{"formula": "a-InZnO (In:Zn = 1:3)", "case": "Zn atom (bonded to 4 O; 3.15 Å from the defect) at interstitial H (charge -1; as H on metal; nearest metals Zn at 1.7 Å, Zn at 1.7 Å, Zn at 2.6 Å, In at 3.0 Å and Zn at 3.1 Å)", "xc": "r²SCAN", "remark": "such values missed their lab check; a learned potential made the glass; usually not the lowest form at this charge; includes a lasting rearrangement of the glass", "⁶⁷Zn quadrupolar coupling constant C_Q [MHz]": -14.9, "EFG asymmetry parameter η": 0.43}
{"formula": "InGaZnO₄ in the amorphous phase", "case": "Zn atom (bonded to 4 O; 3.73 Å from the defect) at an O vacancy (charge 0; the missing O was bonded to 2 Ga and 1 Zn; nearest metals In at 2.1 Å, Zn at 2.1 Å, Ga at 2.2 Å, Ga at 2.9 Å and In at 3.2 Å)", "xc": "LAK on r²SCAN geometries", "remark": "such values missed their lab check; a learned potential made the glass; the sign means little, as η is near 1", "⁶⁷Zn quadrupolar coupling constant C_Q [MHz]": -25.2}
{"formula": "amorphous In-Ga-Zn-O (In:Ga:Zn = 5:1:3)", "case": "Zn atom (bonded to 5 O; 3.75 Å from the defect) at an O vacancy (charge +2; the missing O was bonded to 3 In; nearest metals In at 2.3 Å, In at 2.6 Å, In at 2.6 Å, Zn at 2.9 Å and In at 2.9 Å)", "xc": "LAK on r²SCAN geometries", "remark": "such values missed their lab check; a learned potential made the glass", "⁶⁷Zn quadrupolar coupling constant C_Q [MHz]": 16.0}
{"formula": "amorphous In-Ga-Zn-O (In:Ga:Zn = 1:3:6)", "case": "Zn atom (bonded to 3 O; to 4 O without the defect; 1.60 Å from the defect) at an O vacancy (charge 0; the missing O was bonded to 4 Zn; nearest metals Zn at 1.6 Å, Zn at 1.7 Å, Zn at 1.8 Å, Zn at 1.9 Å and Zn at 2.7 Å)", "xc": "LAK on r²SCAN geometries", "remark": "such values missed their lab check; a learned potential made the glass", "⁶⁷Zn quadrupolar coupling constant C_Q [MHz]": 15.9}
{"formula": "amorphous In-Ga-Zn-O (In:Ga:Zn = 1:1:4)", "case": "Zn atom (bonded to 4 O; 2.51 Å from the defect) at an O vacancy holding one H (charge -1; as H on metal; the missing O was bonded to 4 Zn; nearest metals Zn at 1.5 Å, Zn at 1.7 Å, In at 2.1 Å, Zn at 2.7 Å and Zn at 3.3 Å)", "xc": "LAK on r²SCAN geometries", "remark": "such values missed their lab check; a learned potential made the glass; it may ionize in a larger cell; metals trap two of the electrons, and in HSE06 such forms are almost never as stable as charge +1", "⁶⁷Zn quadrupolar coupling constant C_Q [MHz]": 22.4}
{"formula": "amorphous In-Ga-Zn oxide (In:Ga:Zn = 2:1:3)", "case": "Zn atom (bonded to 4 O; 3.94 Å from the defect) at an O vacancy holding one H (charge -1; as H on metal; the missing O was bonded to 1 In, 2 Ga and 1 Zn; nearest metals Ga at 1.3 Å, In at 1.7 Å, Zn at 2.7 Å, Ga at 3.1 Å and Zn at 3.3 Å)", "xc": "LAK on r²SCAN geometries", "remark": "such values missed their lab check; a learned potential made the glass; metals trap two of the electrons, and in HSE06 such forms are almost never as stable as charge +1", "⁶⁷Zn quadrupolar coupling constant C_Q [MHz]": 25.2}
{"formula": "amorphous In-Ga-Zn-O (In:Ga:Zn = 3:1:2)", "case": "Zn atom (bonded to 4 O and 1 H; to 4 O without the defect; 2.13 Å from the defect) at interstitial H (charge -1; as H on metal; nearest metals Ga at 1.6 Å, Zn at 2.1 Å, In at 3.1 Å, Zn at 3.2 Å and In at 3.3 Å)", "xc": "HSE06 on r²SCAN geometries", "remark": "such values missed their lab check; a learned potential made the glass; usually not the lowest form at this charge; includes a lasting rearrangement of the glass", "⁶⁷Zn quadrupolar coupling constant C_Q [MHz]": 21.7}
{"formula": "a-GaZnO (Ga:Zn = 1:5)", "case": "Zn atom (bonded to 3 O and 1 H; to 4 O without the defect; 1.78 Å from the defect) at an O vacancy holding one H (charge -1; as H on metal; the missing O was bonded to 1 Ga and 3 Zn; nearest metals Zn at 1.4 Å, Zn at 1.9 Å, Zn at 2.0 Å, Ga at 2.3 Å and Zn at 3.3 Å)", "xc": "LAK on r²SCAN geometries", "remark": "such values missed their lab check; a learned potential made the glass; it may ionize in a larger cell; metals trap two of the electrons, and in HSE06 such forms are almost never as stable as charge +1", "⁶⁷Zn quadrupolar coupling constant C_Q [MHz]": 18.9}